| compound | space group | case | functional | ionization energy [eV] |
|---|---|---|---|---|
| orthorhombic GaAl2As3 | Pmn21 | (100)-oriented surface, thickness t = 8.0 Å | DFT (LDA) | 5.3 |